When Ba2TiTaO6 (space group P4/mmm, No. 123) is calculated with rSCAN, the mean density of states in a window of roughly ±0.2 eV centred on EF is 0.226 states/eV per atom.
We ran MS2 on HfAl (space group P-6m2, No. 187) (under uniaxial strain of +2% in the [1-100] direction, other dimensions fixed) and found that its mean density of states in a window of roughly ±0.2 eV centred on EF is 1.076 states/eV per atom and its Fermi-surface average of vF is 3.764 10⁵ m/s.
When MoCrB8 (space group C2/m, No. 12) (pressurized to 9 GPa) is calculated with GGA-PBEsol, the mean density of states in a window of roughly ±0.2 eV centred on EF is 0.095 states/eV per atom.
When NaMgGa8 (space group C2/m, No. 12) is calculated with DFT-LDA (remark: doubtful), the mean density of states in a window of roughly ±0.2 eV centred on EF is 0.255 states/eV per atom.
We ran r2SCAN meta-GGA on HfSi2 (space group Fm-3m, No. 225) and found that its mean density of states in a window of roughly ±0.2 eV centred on EF is 0.750 states/eV per atom, its Fermi-surface average of vF is 5.423 10⁵ m/s and its ΔE (vs. Fddd phase) is 772.4 meV/atom.
When Hf2W (space group Fmmm, No. 69) is calculated with DFT-LDA, the mean density of states in a window of roughly ±0.2 eV centred on EF is 1.358 states/eV per atom and the Fermi-surface average of vF is 3.585 10⁵ m/s.
We ran r2SCAN+D4 on CsCl-type MgAu and found that its mean density of states in a window of roughly ±0.2 eV centred on EF is 0.266 states/eV per atom and its Fermi-surface average of vF is 14.10 10⁵ m/s.
When PtNi3GeSi3 (space group Pm, No. 6) is calculated with r2SCAN meta-GGA, the mean density of states in a window of roughly ±0.2 eV centred on EF is 0.277 states/eV per atom.